Computed values

1,2,4-triazole adsorbed on dried amorphous SiO2, with strained, exposed Si and 1.4 free OH per nm², coverage 0.69 per nm², intact by r²SCAN+rVV10 (remark: one small patch, and a learned potential made the glass; the surface is metastable, as it has a lower form) => slab deformation energy 1.05 eV, energy cost of distorting the adsorbate from its free geometry to its adsorbed geometry 0.09 eV, interaction energy between the deformed adsorbate and the deformed surface -2.89 eV, ΔE_c,nl on adsorption (nonlocal dispersion term) -0.22 eV
HNEt2 adsorbed on bare Si(100), with buckled dimers (p(2×2)), coverage 0.85 per nm², intact by r²SCAN+rVV10 => slab deformation energy 0.26 eV, energy cost of distorting the adsorbate from its free geometry to its adsorbed geometry 0.24 eV, interaction energy between the deformed adsorbate and the deformed surface -2.53 eV, ΔE_c,nl on adsorption (nonlocal dispersion term) -0.35 eV
SiMe3(NHSiMe3) adsorbed on bare α-Al2O3(0001), coverage 0.73 per nm², intact by r²SCAN+rVV10 => slab deformation energy 0.55 eV, energy cost of distorting the adsorbate from its free geometry to its adsorbed geometry 0.52 eV, interaction energy between the deformed adsorbate and the deformed surface -2.98 eV, ΔE_c,nl on adsorption (nonlocal dispersion term) -0.63 eV
B2H6 adsorption on Si0.5Ge0.5(100), each dimer OH-terminated at Si and H-terminated at Ge, in an alternating (zigzag) arrangement along the row, coverage 0.82 per nm², intact by r²SCAN+rVV10 (remark: one random arrangement of the alloy) => slab deformation energy 0.03 eV, energy cost of distorting the adsorbate from its free geometry to its adsorbed geometry 0.00 eV, interaction energy between the deformed adsorbate and the deformed surface -0.32 eV, ΔE_c,nl on adsorption (nonlocal dispersion term) -0.17 eV
NH3 on a TiN(111) slab whose next N layer is fully exchanged for O, coverage 1.08 per nm², intact by r²SCAN+rVV10 (remark: an idealized termination) => slab deformation energy 0.73 eV, energy cost of distorting the adsorbate from its free geometry to its adsorbed geometry 0.01 eV, interaction energy between the deformed adsorbate and the deformed surface -1.44 eV, ΔE_c,nl on adsorption (nonlocal dispersion term) -0.13 eV, ΔZPE of adsorption 0.13 eV, top harmonic vibrational wavenumber of the adsorbate 3577 cm-1
Ti(OMe)4 adsorbed on hydroxylated monoclinic HfO2(-111), with 2.3 terminal OH and 2.3 bridging OH per nm², coverage 0.76 per nm², intact by r²SCAN+rVV10 (remark: a bond of the surface opens) => slab deformation energy 0.77 eV, energy cost of distorting the adsorbate from its free geometry to its adsorbed geometry 0.92 eV, interaction energy between the deformed adsorbate and the deformed surface -5.57 eV, ΔE_c,nl on adsorption (nonlocal dispersion term) -0.78 eV
CH3CH2SH on clean Ru(0001), coverage 0.99 per nm², intact by r²SCAN+rVV10 (remark: at best metastable, as a reacted form is lower in r2SCAN+rVV10) => slab deformation energy 0.11 eV, energy cost of distorting the adsorbate from its free geometry to its adsorbed geometry 0.03 eV, interaction energy between the deformed adsorbate and the deformed surface -2.08 eV, ΔE_c,nl on adsorption (nonlocal dispersion term) -0.43 eV